{"compound": "ordered Sr₀.₅Ca₀.₅Ni₂As₂", "space_group": "C2/m", "system": "(010) surface, 6.1-Å-thick slab", "method": "WC", "remark": "doubtful: it includes the strain energy of another functional's geometry", "surface formation energy [J/m^2]": 1.28}
{"compound": "MgZrO₃", "space_group": "R3c", "method": "PBE", "mean atomic volume [Å^3/atom]": 11.8}
{"compound": "NdPt₃", "space_group": "Pm3̄m", "system": "(111) surface, 4.7-Å-thick slab", "method": "PBEsol", "surface formation energy [J/m^2]": 1.36}
{"compound": "In₃P₂As", "space_group": "P3m1", "system": "(112̄0) surface, 8.5-Å-thick slab", "method": "B3LYP", "IP [eV]": 5.65}
{"compound": "ordered In₀.₅Al₀.₅P", "space_group": "P4̄m2", "system": "neutral copper interstitial, 32 atoms per supercell, pure elements as reference", "method": "SevenNet-0+D3(BJ) (machine-learned potential)", "E_f [eV]": 1.03}
{"compound": "PbSO3", "space_group": "Pnma", "system": "(001) surface, 6.8 Å film", "method": "LDA", "computed smallest valence-to-conduction band gap at the same k-point [eV]": 3.267}
{"compound": "Cr", "space_group": "Im-3m", "system": "(001) surface, 12.7 Å film", "method": "LDA", "remark": "doubtful", "net spin moment [Bohr magnetons per atom]": 0.33}
{"compound": "HgZn₂S₂Se", "space_group": "Imm2", "system": "(100) surface, 7.9-Å-thick slab", "method": "PBEsol", "surface formation energy [J/m^2]": 0.35}
{"compound": "HfZrO4", "space_group": "P21/c", "system": "(001) surface, 8.0 Å film", "method": "PBEsol", "IP [eV]": 6.38}
{"compound": "GeS₂", "space_group": "P4₂/nmc", "method": "HSE06@PBE", "computed smallest valence-to-conduction band gap at the same k-point [eV]": 2.247}
{"compound": "ordered Sn₀.₅Ge₀.₅Se₀.₅Te₀.₅", "space_group": "Pmc2₁", "method": "rev-vdW-DF2", "formation enthalpy [eV/atom]": -0.23}
{"compound": "Ni", "space_group": "Fm3̄m", "system": "(111) surface, 22.3-Å-thick slab", "method": "PBE", "⟨d_NN⟩ [Å]": 2.479, "film thickness measured between the outermost atomic centers [Å]": 20.25, "separation of the closest pair of atoms [Å]": 2.465}